Compound & Space group & Case & Functional & Result \\
\hline
(100)-oriented tetragonal GaCu7Si2 surface & I4/mmm & film 7.9 angstroms in thickness & BEEF-vdW & DOS near EF (about ±0.2 eV) 0.344 states/eV per atom \\
(110)-oriented tetragonal RhTi2 surface & I4/mmm & film 4.3 angstroms in thickness & OFR2 & DOS near EF (about ±0.2 eV) 1.448 states/eV per atom \\
PdCa3Ba & - & film with its surfaces parallel to the (10-10) planes, about 14 Å thick, orientation given in the ordered crystal's axes, with lanthanum in place of the outermost barium & DFT-PBEsol & DOS near EF (about ±0.2 eV) 1.166 states/eV per atom \\
CoBa2N2 & - & film with its surfaces parallel to the (001) planes, roughly 13 angstroms thick, using the ordered phase's crystallographic axes & PBEsol+SOC & DOS near EF (about ±0.2 eV) 0.543 states/eV per atom; maximum atom-resolved spin moment 0.795 Bohr magnetons; magnitude of the largest atomic orbital magnetic moment 0.005 Bohr magnetons \\